Relaxed structures from a DFT study of these cases:
- C on O's site with added H near the interface of amorphous Al2O3 on amorphous InGaZn4O7
- C on O's site near the interface of amorphous Al2O3 on amorphous InGaZn4O7

They can include metastable forms and reference structures, such as a clean host or a free molecule. Learned potentials proposed many of the starting structures, and made any amorphous part.

A periodic cell (Al52CGa11In11O154Zn44, charge +1, net moment 1 μB), relaxed in r2SCAN:
273
Lattice="11 0 0 0 11 0 0 0 25.5228" pbc="T T T"
O 2.155 0.274 0.001
Al 3.597 1.303 0.03
Zn 3.557 4.293 0.101
Zn 2.436 6.787 0.123
Zn 0.529 1.303 0.151
O 5.49 3.835 0.161
O 8.585 7.752 0.203
Al 10.654 4.57 0.337
Zn 5.076 8.628 0.38
Ga 6.621 0.45 0.501
In 7.516 5.787 0.644
Zn 10.54 7.861 0.563
O 6.998 9.688 0.62
O 3.169 8.75 0.754
Zn 8.611 2.229 1.405
O 2.966 5.566 1.442
O 5.95 7.197 1.414
O 3.928 1.813 1.693
O 10.414 1.473 1.796
O 7.726 3.858 2.014
O 6.825 1.303 2.118
O 10.815 4.42 2.129
In 7.743 8.374 2.167
In 5.675 3.134 2.272
O 0.735 7.599 2.296
Zn 4.465 6.445 2.373
Zn 1.295 5.713 2.524
O 8.472 6.449 2.478
Zn 2.34 8.793 2.549
Zn 10.706 10.804 2.725
Ga 3.014 0.888 3.018
Zn 0.325 2.704 3.146
O 9.542 9.259 3.116
O 1.653 10.571 3.061
O 4.85 4.801 3.326
In 8.943 4.736 3.525
O 3.8 7.861 3.612
O 6.976 9.557 3.7
Zn 6.268 0.539 3.797
O 2.134 2.342 3.825
O 4.351 10.872 3.81
Zn 10.566 7.707 3.9
O 5.282 2.376 4.443
O 1.904 5.458 4.423
Zn 5.214 8.978 4.366
Ga 8.658 10.153 4.569
O 10.293 0.231 4.73
O 10.199 3.312 4.692
In 3.377 3.825 4.702
Zn 5.782 5.702 4.79
O 9.786 6.227 5.005
Zn 2.62 7.24 5.009
O 7.505 4.668 5.122
Zn 1.048 10.357 5.106
O 0.943 8.37 5.215
O 7.636 0.535 5.302
O 6.633 7.245 5.517
Zn 4.292 0.745 5.57
In 0.32 4.82 5.724
Zn 9.51 1.697 5.85
O 4.686 4.655 6.093
In 6.454 3.121 6.159
Ga 8.166 6.234 6.15
O 8.866 9.014 6.168
O 5.206 9.702 6.182
O 2.46 0.145 6.252
O 1.905 3.621 6.626
O 3.04 7.828 6.865
Zn 6.695 10.919 6.932
O 5.376 1.439 7.051
Zn 1.697 1.7 7.077
O 8.22 2.346 7.205
Zn 6.058 8.176 7.158
C 9.521 9.081 7.241
Zn 3.544 9.722 7.211
In 0.988 7.898 7.348
O 10.686 9.679 7.279
O 10.821 1.607 7.545
O 0.489 5.914 7.523
Zn 4.792 5.024 7.974
O 6.384 4.067 8.188
O 6.854 9.628 8.412
Zn 9.748 2.877 8.542
Ga 2.009 4.055 8.466
Zn 7.61 5.629 8.464
O 5.382 6.918 8.513
Zn 4.299 1.332 8.651
Zn 3.487 7.151 8.675
Zn 10.935 0.176 8.792
O 2.661 2.3 8.892
Zn 7.096 2.399 8.86
O 3.974 10.409 8.957
Zn 10.395 5.601 9.114
O 3.254 5.216 9.195
In 8.583 8.633 9.216
O 8.88 4.454 9.353
O 1.971 8.059 9.411
O 0.538 3.968 9.556
O 9.575 10.335 9.898
O 5.778 1.454 9.963
O 10.398 7.238 10.145
Zn 5.742 10.219 10.051
O 1.198 0.122 10.241
O 8.643 2.085 10.162
O 7.658 7.068 10.213
Zn 5.748 7.256 10.437
In 2.843 9.749 10.643
Ga 1.06 7.365 10.918
Ga 8.527 0.463 11.007
In 2.195 1.863 10.962
Ga 8.474 3.739 11.143
O 4.682 8.771 11.123
O 6.651 3.966 11.347
Zn 3.542 5.145 11.261
Ga 5.484 2.523 11.419
O 7.164 10.342 11.382
Zn 0.508 4.451 11.493
Zn 10.85 10.164 11.515
O 3.788 3.25 11.61
Zn 8.974 6.965 11.715
O 3.508 0.4 11.79
O 9.669 5.021 11.834
O 1.762 5.922 11.914
O 5.022 6.192 11.948
O 1.246 8.877 11.941
O 0.757 2.696 12.234
O 9.739 0.464 12.387
O 9.433 8.656 12.603
Zn 6.497 5.312 12.813
O 8.458 2.723 12.906
Zn 4.733 7.904 12.95
O 5.693 1.633 13.121
Zn 7.783 9.579 13.068
Ga 10.188 2.083 13.236
Al 4.163 0.573 13.396
O 8.015 6.288 13.59
Zn 0.043 8.59 13.649
Zn 9.673 5.344 13.811
O 3.025 7.584 13.868
Zn 4.31 3.32 14.024
Ga 7.12 2.451 14.139
Al 2.038 6.135 14.08
O 6.342 8.348 14.084
Zn 1.622 2.676 14.176
O 2.707 4.473 14.197
O 0.247 6.697 14.215
O 3.252 1.692 14.299
O 6.179 4.094 14.342
O 4.246 10.014 14.296
O 10.492 3.771 14.404
O 0.219 1.316 14.499
O 7.22 10.651 14.611
O 1.238 9.662 14.771
Al 2.867 8.976 14.931
Al 7.558 7.339 14.979
Al 5.788 9.786 15.256
Al 0.366 0.001 15.563
O 7.808 1.904 15.771
O 9.053 7.828 15.829
Al 8.132 0.195 15.986
O 4.328 5.708 16.002
O 1.825 6.039 15.993
O 9.713 10.428 15.953
O 4.579 3.266 16.148
Al 10.759 3.783 16.121
Al 2.966 4.438 16.149
Al 5.884 4.793 16.068
Al 0.181 6.739 16.058
O 6.795 6.389 16.217
O 1.498 3.263 16.252
O 5.321 0.168 16.546
O 10.113 5.434 16.593
O 3.18 8.473 16.575
O 6.372 8.907 16.69
O 7.395 4.169 16.973
O 0.337 8.228 17.048
Al 9.722 8.974 16.971
O 0.929 0.504 17.07
Al 4.824 1.793 17.094
O 9.849 2.871 17.248
Al 3.497 6.49 17.415
Al 1.611 1.988 17.528
Al 7.951 2.545 17.537
Al 8.553 5.371 17.548
O 7.728 0.021 17.725
Al 6.407 7.463 17.795
Al 1.926 8.684 17.824
O 3.281 1.539 17.939
O 3.055 4.729 17.932
Al 6.069 10.255 17.982
O 6.152 2.344 18.194
O 5.012 6.551 18.434
O 7.772 6.602 18.561
O 2.402 7.212 18.612
O 9.464 9.426 18.67
O 1.083 2.929 18.921
O 2.216 10.042 18.863
O 8.774 1.903 19.099
Al 10.191 3.07 19.111
O 9.159 4.571 19.095
O 5.96 8.819 19.07
Al 8.926 0.139 19.248
O 5.081 0.14 19.332
Al 3.319 0.358 19.269
Al 2.493 4.174 19.484
Al 5.721 3.087 19.719
O 6.435 4.683 20.047
O 3.917 3.086 20.109
O 1.115 5.285 20.055
Al 5.173 5.923 20.082
Al 9.98 8.494 20.068
Al 8.163 5.614 20.153
O 0.708 8.405 20.152
O 10.657 0.247 20.272
Al 1.995 6.954 20.322
Al 1.163 10.138 20.433
O 9.323 6.977 20.468
O 3.55 5.566 20.634
Al 5.018 8.634 20.563
O 7.74 10.798 20.557
O 2.425 0.422 20.81
Al 6.094 0.335 20.882
O 10.521 3.029 20.95
O 3.284 8.322 20.966
O 5.892 2.064 21.151
O 5.831 7.151 21.196
Al 0.548 4.374 21.427
O 9.485 9.168 21.647
Al 10.723 1.425 21.678
O 5.27 9.969 21.659
Al 4.247 2.611 21.851
O 8.339 5.534 22.021
O 2.153 3.768 22.067
O 1.8 6.613 22.134
Al 8.997 7.289 22.19
Al 8.39 10.474 22.231
O 0.923 10.051 22.386
O 9.212 1.123 22.527
Al 3.261 5.327 22.51
Al 2.329 0.303 22.599
Al 2.938 8.069 22.727
O 3.944 1.134 22.787
O 4.684 4.07 22.813
O 6.811 0.311 22.978
O 1.043 1.6 22.954
O 10.763 4.816 22.971
O 7.614 7.908 23.04
Al 5.947 7.216 23.096
O 4.174 6.833 23.172
Al 8.926 4.569 23.335
O 10.395 7.48 23.283
O 7.525 3.365 23.402
Al 10.591 9.288 23.415
Al 5.051 10.534 23.387
Al 7.869 1.646 23.547
O 3.236 9.826 23.491
Al 0.758 6.355 23.652
Al 1.618 3.249 23.778
O 8.944 9.942 23.904
Al 6.007 4.193 23.998
O 2.283 5.098 24.121
O 5.741 8.863 24.101
O 6.485 5.86 24.218
O 1.884 7.864 24.188
Al 7.711 8.862 24.588
O 2.983 2.696 24.763
Al 2.085 9.528 25.017
O 5.025 0.366 25.086
O 0.368 3.149 25.102
O 9.057 4.74 25.107
O 0.267 9.503 25.139
O 7.983 1.431 25.269
O 0.362 6.139 25.465

A periodic cell (Al52CGa11In11O154Zn44), relaxed in r2SCAN:
273
Lattice="11 0 0 0 11 0 0 0 25.5228" pbc="T T T"
Al 3.592 1.342 0.045
Zn 3.539 4.394 0.063
Zn 0.53 1.324 0.203
O 5.501 3.923 0.175
O 8.542 7.734 0.164
Al 10.64 4.573 0.338
Zn 2.205 6.97 0.405
Zn 5.038 8.618 0.351
Ga 6.61 0.46 0.491
Zn 10.48 7.902 0.475
In 7.451 5.755 0.649
O 6.975 9.696 0.577
O 3.164 8.843 0.785
Zn 8.612 2.208 1.41
O 5.895 7.191 1.378
O 2.937 5.583 1.455
O 3.936 1.853 1.702
O 10.42 1.504 1.837
O 7.724 3.836 2.011
O 6.835 1.306 2.103
O 10.814 4.44 2.126
O 0.858 7.601 2.126
In 7.709 8.384 2.112
In 5.669 3.133 2.302
Zn 4.426 6.47 2.401
O 8.362 6.441 2.486
Zn 1.304 5.682 2.61
Zn 2.396 8.884 2.636
Zn 10.734 10.845 2.809
O 9.541 9.302 2.933
Ga 3.063 0.924 3.073
O 1.683 10.649 3.066
Zn 0.338 2.737 3.174
O 4.815 4.802 3.337
In 8.945 4.708 3.512
O 3.768 7.862 3.649
Zn 10.599 7.774 3.665
O 6.964 9.528 3.666
O 4.434 10.887 3.73
Zn 6.357 0.5 3.786
O 2.165 2.414 3.806
Zn 5.21 8.971 4.417
O 5.37 2.387 4.464
O 1.914 5.462 4.469
Ga 8.672 9.976 4.595
O 10.211 3.294 4.704
In 3.371 3.857 4.728
O 9.935 6.229 4.739
O 10.32 0.108 4.799
Zn 5.747 5.698 4.801
O 0.925 8.397 5.004
O 7.497 4.791 5.077
Zn 2.568 7.28 5.133
O 7.712 0.443 5.317
Zn 1.123 10.367 5.252
O 6.428 7.317 5.502
Zn 4.488 0.734 5.572
Ga 8.238 6.772 5.713
O 8.966 8.561 5.739
Zn 9.48 1.608 5.841
In 0.271 4.898 5.777
O 2.635 0.406 6.047
O 4.691 4.604 6.146
In 6.506 3.234 6.179
O 5.115 9.834 6.188
O 1.815 3.661 6.651
O 3.433 7.789 6.783
Zn 1.586 1.714 6.858
In 10.791 8.206 6.864
Zn 6.718 10.825 6.913
O 5.522 1.506 7.125
Zn 5.487 8.137 7.144
O 8.248 2.424 7.204
Zn 3.128 9.734 7.244
O 9.61 4.926 7.416
C 8.675 5.846 7.443
O 0.85 6.365 7.361
O 1.06 9.745 7.403
O 10.812 1.535 7.51
Zn 4.737 5.087 8.021
Zn 2.599 6.922 8.24
O 6.374 4.107 8.335
Zn 9.799 2.912 8.421
O 6.907 9.624 8.409
Ga 1.983 3.869 8.501
O 5.539 6.81 8.55
Zn 4.254 1.243 8.574
Zn 0.212 10.964 8.626
Zn 6.99 2.328 8.77
Zn 7.276 5.809 8.832
O 2.593 2.183 8.92
Zn 10.732 5.917 8.915
In 8.657 8.546 8.877
O 3.996 10.348 8.911
O 3.132 5.136 9.151
O 0.338 4.056 9.377
O 9.636 10.299 9.672
O 5.715 1.439 9.946
O 2.483 7.763 9.921
O 8.672 2.28 10.043
Zn 5.856 10.264 10.025
O 1.278 0.023 10.265
O 7.628 7.212 10.298
O 10.593 7.01 10.441
Zn 5.618 7.406 10.387
In 2.96 9.69 10.646
Ga 8.682 0.498 10.75
In 2.184 1.761 11.01
Zn 3.54 5.141 11.208
Ga 1.244 7.31 11.17
O 4.878 8.947 11.274
Ga 5.388 2.432 11.432
Ga 8.34 3.495 11.425
O 6.575 3.884 11.421
Zn 0.396 4.454 11.372
Zn 10.864 10.054 11.375
O 7.241 10.626 11.372
O 3.732 3.227 11.585
O 9.509 4.859 11.678
Zn 8.966 7.074 11.688
O 3.538 0.383 11.835
O 4.996 6.214 11.907
O 9.906 0.562 12.106
O 1.766 5.749 12.079
O 1.263 8.899 12.069
O 0.773 2.744 12.194
O 9.423 8.759 12.615
Zn 6.45 5.343 12.8
O 8.433 2.533 13.024
Zn 4.762 7.903 12.973
Zn 7.763 9.708 12.982
O 5.617 1.635 13.192
Ga 10.246 2.028 13.183
Al 4.117 0.531 13.461
O 8.039 6.285 13.532
Zn 9.703 5.337 13.686
Zn 0.026 8.643 13.668
O 3.03 7.535 13.863
Al 2.019 6.072 14.022
Zn 4.311 3.268 14.062
O 6.395 8.376 14.075
Ga 7.048 2.394 14.22
Zn 1.619 2.698 14.163
O 2.742 4.43 14.239
O 0.209 6.699 14.155
O 6.199 4.099 14.346
O 4.241 9.97 14.344
O 3.203 1.647 14.363
O 10.485 3.761 14.354
O 0.238 1.27 14.463
O 7.222 10.701 14.611
Al 7.607 7.34 14.933
O 1.252 9.632 14.857
Al 2.868 8.907 14.95
Al 5.816 9.781 15.249
Al 0.379 0.002 15.586
O 7.783 1.902 15.834
O 9.103 7.821 15.8
O 1.768 6.015 15.933
Al 8.13 0.195 16.015
O 4.326 5.718 16.003
Al 0.133 6.749 15.998
O 9.713 10.429 15.96
Al 10.738 3.795 16.086
Al 2.943 4.46 16.141
Al 5.884 4.809 16.059
O 1.471 3.271 16.245
O 4.598 3.267 16.156
O 6.816 6.407 16.179
O 5.327 0.174 16.552
O 10.084 5.434 16.554
O 3.187 8.397 16.598
O 6.399 8.921 16.69
O 7.373 4.188 16.992
Al 9.733 8.969 16.972
O 0.88 0.545 17.099
Al 4.829 1.798 17.107
O 0.333 8.197 17.062
O 9.838 2.897 17.238
Al 3.518 6.509 17.418
Al 1.604 2.015 17.527
Al 8.553 5.38 17.535
Al 7.943 2.572 17.558
O 7.728 0.008 17.748
Al 6.417 7.47 17.778
Al 1.916 8.648 17.838
O 3.272 1.544 17.929
O 3.038 4.747 17.919
Al 6.067 10.26 17.986
O 6.154 2.349 18.213
O 5.037 6.536 18.419
O 7.785 6.621 18.544
O 2.421 7.198 18.636
O 9.469 9.428 18.666
O 2.216 10.036 18.838
O 1.083 2.955 18.92
O 8.781 1.911 19.095
Al 10.195 3.084 19.101
O 9.159 4.583 19.087
O 5.931 8.819 19.057
Al 8.928 0.145 19.248
O 5.076 0.15 19.327
Al 3.313 0.355 19.252
Al 2.488 4.199 19.482
Al 5.718 3.103 19.727
O 3.917 3.11 20.091
O 6.442 4.697 20.051
O 1.111 5.299 20.073
Al 8.167 5.625 20.149
Al 5.176 5.932 20.078
O 0.712 8.411 20.136
Al 9.985 8.501 20.064
O 10.655 0.255 20.259
Al 2.003 6.963 20.342
Al 1.164 10.145 20.42
O 9.32 6.99 20.464
O 3.55 5.58 20.629
Al 5.004 8.647 20.563
O 7.733 10.803 20.552
O 2.422 0.429 20.789
Al 6.087 0.352 20.882
O 10.517 3.032 20.939
O 3.278 8.335 20.983
O 5.875 2.078 21.153
O 5.832 7.166 21.178
Al 0.549 4.366 21.433
O 9.5 9.184 21.64
Al 10.72 1.431 21.671
O 5.26 9.986 21.651
Al 4.212 2.632 21.842
O 2.169 3.755 22.045
O 8.352 5.54 22.017
O 1.808 6.634 22.147
Al 9.009 7.289 22.192
Al 8.381 10.474 22.225
O 0.923 10.066 22.36
O 9.206 1.125 22.515
Al 3.26 5.333 22.515
Al 2.321 0.316 22.586
O 3.93 1.145 22.768
O 4.682 4.08 22.805
Al 2.946 8.065 22.76
O 1.041 1.615 22.937
O 6.804 0.32 22.969
O 10.762 4.808 22.971
O 7.61 7.935 22.999
Al 5.949 7.221 23.074
O 4.187 6.825 23.154
Al 8.921 4.577 23.344
O 10.417 7.488 23.272
O 7.518 3.369 23.392
Al 10.59 9.303 23.383
Al 5.036 10.554 23.381
Al 7.867 1.652 23.541
O 3.225 9.84 23.489
Al 0.796 6.354 23.676
Al 1.623 3.262 23.784
O 8.937 9.942 23.892
Al 6.004 4.208 23.989
O 2.251 5.084 24.094
O 5.724 8.867 24.076
O 6.51 5.869 24.173
O 1.916 7.854 24.239
Al 7.687 8.869 24.562
O 3.007 2.738 24.763
Al 2.086 9.564 25.017
O 5.015 0.403 25.072
O 0.368 3.152 25.109
O 9.035 4.73 25.117
O 0.267 9.529 25.095
O 7.984 1.432 25.259
O 0.311 6.146 25.445
O 2.148 0.318 25.498

A periodic cell (Al52CGa11In11O154Zn44), relaxed in r2SCAN:
273
Lattice="11 0 0 0 11 0 0 0 25.5228" pbc="T T T"
Al 3.621 1.353 0.052
Zn 3.555 4.414 0.058
O 8.553 7.75 0.138
Zn 0.553 1.334 0.167
O 5.516 3.908 0.16
Al 10.677 4.584 0.347
Zn 2.188 6.989 0.409
Zn 5.067 8.628 0.356
Ga 6.643 0.493 0.5
Zn 10.491 7.933 0.498
O 6.987 9.724 0.546
In 7.549 5.816 0.665
O 3.194 8.852 0.78
Zn 8.643 2.279 1.403
O 2.96 5.612 1.439
O 5.967 7.207 1.403
O 3.984 1.837 1.714
O 10.451 1.551 1.802
O 7.795 3.943 2.049
O 6.884 1.36 2.1
O 10.867 4.449 2.135
O 0.864 7.601 2.109
In 7.731 8.453 2.091
In 5.737 3.188 2.242
Zn 4.431 6.526 2.369
O 8.56 6.569 2.518
Zn 1.335 5.704 2.638
Zn 2.363 8.879 2.626
Zn 10.799 10.873 2.727
O 9.567 9.397 2.76
O 1.722 10.663 3.026
Ga 3.082 0.931 3.074
Zn 0.364 2.734 3.154
O 4.849 4.839 3.26
In 9.017 4.805 3.584
Zn 10.465 7.761 3.596
O 3.803 7.931 3.616
O 6.963 9.681 3.574
O 2.196 2.41 3.817
O 4.446 0.006 3.888
Zn 6.345 0.679 3.858
O 5.57 2.547 4.403
O 2.088 5.417 4.444
Zn 5.28 9.025 4.388
Ga 8.678 10.065 4.459
O 10.327 0.125 4.721
O 10.225 3.25 4.713
In 3.51 3.788 4.679
Zn 5.744 5.71 4.707
O 10.219 6.124 4.769
O 0.951 8.341 4.897
Zn 2.613 7.277 5.056
O 7.576 5.046 5.179
O 7.763 0.489 5.338
O 9.012 8.472 5.287
Zn 1.01 10.268 5.275
O 6.228 7.396 5.389
In 0.47 4.753 5.69
Zn 4.377 0.512 5.771
Zn 9.494 1.607 5.826
Ga 8.001 6.927 5.806
O 4.744 4.643 6.125
O 2.512 0.202 6.176
In 6.56 3.329 6.188
O 5.267 9.787 6.239
O 1.901 3.495 6.618
In 10.731 7.832 6.617
O 3.287 7.774 6.807
Zn 6.758 10.9 6.917
Zn 1.57 1.597 7
O 5.457 1.564 7.082
Zn 5.264 8.05 7.07
O 8.285 2.531 7.206
O 0.865 6.006 7.437
O 0.797 9.468 7.401
Zn 2.803 9.611 7.438
O 10.749 1.376 7.523
C 8.887 6.955 7.537
Zn 4.72 5.081 8.009
O 8.939 5.691 8.208
Zn 2.502 6.819 8.258
O 6.354 4.102 8.358
Zn 9.808 2.764 8.488
Ga 1.941 3.861 8.455
O 5.524 6.829 8.527
Zn 4.221 1.205 8.56
Zn 0.076 10.757 8.61
Zn 6.945 2.282 8.749
O 7.025 10.198 8.659
O 2.548 2.154 8.9
In 8.302 8.586 8.894
O 3.883 10.317 8.907
Zn 10.664 5.808 9.007
Zn 7.195 5.672 9.087
O 3.128 5.07 9.155
O 0.277 3.909 9.345
O 9.58 10.094 9.737
O 2.475 7.71 9.926
O 5.628 1.46 9.958
O 8.592 2.182 10.028
Zn 5.752 10.363 10.172
O 1.217 10.962 10.212
O 7.504 7.16 10.396
Zn 5.479 7.391 10.377
O 10.577 6.991 10.482
Ga 8.608 0.382 10.707
In 2.894 9.657 10.679
In 2.123 1.713 10.964
Zn 3.499 5.103 11.23
Ga 1.225 7.278 11.182
O 4.822 8.943 11.291
Ga 5.337 2.459 11.442
Ga 8.315 3.412 11.417
O 6.562 3.881 11.402
Zn 0.365 4.41 11.37
Zn 10.823 9.991 11.386
O 7.173 10.651 11.496
O 3.665 3.198 11.576
O 9.478 4.787 11.65
Zn 8.952 7.088 11.682
O 3.473 0.36 11.847
O 4.952 6.19 11.917
O 9.887 0.552 12.023
O 1.732 5.708 12.078
O 1.256 8.873 12.078
O 0.753 2.706 12.181
O 9.41 8.753 12.646
Zn 6.446 5.341 12.787
O 8.412 2.494 13.032
Zn 4.759 7.883 12.998
Zn 7.76 9.692 13.037
O 5.569 1.647 13.197
Ga 10.223 1.973 13.15
Al 4.075 0.522 13.467
O 8.039 6.275 13.523
Zn 9.687 5.3 13.66
Zn 0.018 8.624 13.688
O 3.012 7.518 13.86
Al 2 6.052 14.023
Zn 1.592 2.687 14.149
Zn 4.297 3.242 14.097
O 0.192 6.679 14.144
O 6.388 8.366 14.089
Ga 7.026 2.375 14.228
O 2.735 4.415 14.236
O 10.486 3.74 14.342
O 6.197 4.095 14.341
O 4.229 9.958 14.348
O 0.216 1.234 14.434
O 3.169 1.627 14.39
O 7.203 10.706 14.634
Al 7.611 7.325 14.931
O 1.246 9.616 14.863
Al 2.86 8.889 14.953
Al 5.802 9.78 15.267
Al 0.372 10.992 15.583
O 7.775 1.901 15.841
O 9.112 7.809 15.796
O 1.747 6 15.923
Al 8.127 0.194 16.029
O 4.319 5.711 15.999
Al 0.113 6.74 15.991
O 9.705 10.419 15.961
Al 10.729 3.785 16.078
Al 2.925 4.464 16.139
Al 5.882 4.804 16.058
O 1.463 3.263 16.24
O 4.604 3.26 16.161
O 6.814 6.403 16.178
O 10.073 5.421 16.546
O 5.317 0.165 16.566
O 3.186 8.382 16.598
O 6.407 8.92 16.699
O 7.37 4.186 16.998
Al 9.735 8.96 16.975
O 0.876 0.546 17.09
Al 4.83 1.794 17.119
O 0.332 8.184 17.064
O 9.835 2.892 17.237
Al 3.532 6.505 17.425
Al 1.605 2.012 17.524
Al 8.554 5.371 17.54
Al 7.944 2.57 17.564
O 7.728 0.011 17.759
Al 6.426 7.468 17.782
Al 1.916 8.639 17.844
O 3.272 1.544 17.935
O 3.036 4.746 17.915
Al 6.071 10.258 17.998
O 6.157 2.346 18.22
O 5.05 6.525 18.418
O 7.797 6.623 18.542
O 2.435 7.194 18.64
O 9.476 9.43 18.665
O 2.221 10.037 18.832
O 1.088 2.954 18.917
O 8.786 1.914 19.102
Al 10.202 3.084 19.103
O 9.166 4.583 19.09
O 5.936 8.814 19.062
O 5.083 0.15 19.334
Al 8.938 0.148 19.252
Al 3.321 0.352 19.252
Al 2.496 4.197 19.481
Al 5.73 3.108 19.732
O 3.93 3.118 20.092
O 6.457 4.7 20.055
O 1.125 5.3 20.074
Al 5.19 5.935 20.083
O 0.726 8.413 20.129
Al 9.998 8.503 20.06
Al 8.18 5.629 20.154
O 10.667 0.26 20.256
Al 2.019 6.963 20.346
Al 1.175 10.148 20.422
O 9.335 6.992 20.46
O 3.563 5.586 20.631
Al 5.018 8.652 20.573
O 7.741 10.806 20.553
O 2.433 0.43 20.789
Al 6.098 0.359 20.887
O 10.532 3.035 20.94
O 3.292 8.342 20.985
O 5.888 2.084 21.157
O 5.845 7.168 21.18
Al 0.565 4.368 21.434
O 9.515 9.192 21.631
Al 10.738 1.435 21.671
O 5.276 9.993 21.658
Al 4.226 2.644 21.847
O 2.189 3.757 22.045
O 8.364 5.553 22.022
O 1.824 6.64 22.146
Al 9.023 7.302 22.187
Al 8.399 10.482 22.222
O 0.938 10.073 22.356
O 9.222 1.133 22.51
Al 3.277 5.342 22.517
Al 2.338 0.321 22.587
O 3.944 1.156 22.769
O 4.704 4.093 22.808
Al 2.963 8.072 22.762
O 1.058 1.62 22.941
O 6.824 0.328 22.973
O 10.776 4.822 22.965
O 7.621 7.955 22.982
Al 5.967 7.225 23.078
O 4.204 6.83 23.156
Al 8.945 4.588 23.346
O 10.431 7.5 23.265
O 7.542 3.383 23.387
Al 10.611 9.311 23.386
Al 5.055 10.564 23.388
Al 7.888 1.664 23.539
O 3.245 9.848 23.486
Al 0.807 6.365 23.673
Al 1.648 3.271 23.785
O 8.959 9.953 23.886
Al 6.032 4.226 23.991
O 2.265 5.092 24.09
O 5.737 8.869 24.074
O 6.536 5.886 24.192
O 1.929 7.866 24.235
Al 7.696 8.889 24.543
O 3.026 2.75 24.776
Al 2.112 9.574 25.016
O 5.045 0.421 25.072
O 0.389 3.169 25.096
O 9.066 4.729 25.125
O 0.29 9.547 25.093
O 8.014 1.467 25.26
O 0.316 6.162 25.435
O 2.176 0.329 25.486
